[HSE06] Ac2 H2 Se1 Te1 in P-3m1: theoretical minimum direct band gap = 2.913 eV, isotropic shear modulus μ (Hill approximation) = 42.95 GPa, E_VRH = 105.0 GPa, C11 = 122.6 GPa, C12 = 34.36 GPa, C13 = 37.01 GPa
[r2SCAN] Ag1 Al5 in P4/mmm: theoretical bandgap energy = 0.00 eV
[r2SCAN] Mo1 Pt14 V1 in Imm2: a-axis lattice constant = 5.510 angstrom, b-axis lattice constant = 9.218 angstrom, c = 9.557 angstrom, calculated density = 19.69 g/cc, mean NN distance = 2.734 angstrom
[PBEsol] Ge1 Pd1 Ti1 in Pnma, under biaxial strain of -1% in the (100) plane: R(589 nm) = 54.92 %, n at 589 nm = 3.334, 589 nm extinction coefficient = 3.286, n at 193 nm = 1.585, 193 nm extinction coefficient = 2.042
[PBEsol] Al2 Hg5 in C2/c: ΔHf = 0.04 eV per atom
[Stillinger-Weber (force field)] Hg1 S1 Se3 Zn3 in Cm, under biaxial strain of +1.2% in the (001) plane: atomic volume = 23.6 A^3/atom
[PET-MAD-S 1.6 (machine-learned potential)] Au3 Bi1 Te4 in I4/mmm: frequency of the lowest Γ-point optical mode (negative values denote imaginary frequencies) = -29.31 cm^-1
[BEEF-vdW] Al4 Co5 Ge1 in P4/mmm, FM state: net spin moment = 0.14 μB per atom
[r2SCAN] Co2 Ni3 in C2/c: average DOS within approximately ±0.2 eV of the Fermi level = 0.898 states/eV per atom, spin polarization near the Fermi level = -71.23 %, largest on-site spin moment = 1.990 Bohr magnetons
[PBEsol+DMFT] TaWNb2Si4Sb4 in I4mm: largest paramagnetic-state d-shell local moment at long times = 0.000 Bohr magnetons, max. instantaneous d moment = 1.712 Bohr magnetons, quasiparticle mass renormalization = 1.020
[HSE06] C1 Co3 Rh1 in Pm-3m: theoretical bandgap energy = 0.00 eV
[PET-OMAD-S (machine-learned potential)] Cd1 S1 Sn1 Te1 in P2/m: ΔHf = -0.35 eV per atom
[vdW-DF-cx] O8 Sc1 Se2 Tl1 in P-3m1: electron band mass = 0.61 m_0
[rVV10] HfZrVS6 in Cm, no spin: a-axis lattice constant = 13.18 angstrom, b-axis lattice constant = 3.545 angstrom, c = 8.446 angstrom, calculated density = 4.478 g/cc, mean NN distance = 2.477 angstrom
[PBEsol] Al7 Co1 Mo1 Nb2 in Cm: atomic volume = 15.0 A^3/atom
[revTPSS] ScIn6GaN8 in P3m1: energy at which optical absorption first reaches 10 per micrometre = 2.071 eV, R(589 nm) = 22.53 %, n at 589 nm = 2.710, 589 nm extinction coefficient = 0.480, n at 193 nm = 1.968, 193 nm extinction coefficient = 1.330